First-principles data

crystal; symmetry; theory; result
C15H11IO2S; P-1; r²SCAN+rVV10; "hole mass (at 3° from [011]) 2.1 m_e; hole mass (at 6° from the normal to the bc plane) 3.7 m_e; hole mass (at 15° from [01−1]) 22 m_e"
MgMn5O8; I-4m2; r²SCAN+U; "hole mass (in the ab plane) 7.1 m_e; hole mass (along c) 1.9 m_e"
C10H15CuN3O4; P-1; r²SCAN+rVV10; hole mass (at 5° from [11−1]) 16 m_e
Sr2Bi2Se5; P-3m1; r²SCAN+rVV10; "hole mass (in the ab plane) 0.56 m_e; hole mass (along c) 15 m_e"
Cu2GaAlTe4; I-42m; r²SCAN+rVV10; "hole mass (in the ab plane) 0.42 m_e; hole mass (along c) 0.51 m_e"
CrKTe3Zn; P21/m; r²SCAN+rVV10; "hole mass (at 6° from [101]) 0.29 m_e; hole mass (along b) 1.6 m_e; hole mass (along [10−1]) 3.7 m_e"
C8H16N4O2; P21/c; r²SCAN+rVV10; "hole mass (along c) 4.5 m_e; hole mass (along b) 5.7 m_e; hole mass (normal to the bc plane) 24 m_e"
BaO9Pu2Rb3; Cm; r2SCAN; hole mass (along b) 8.6 m_e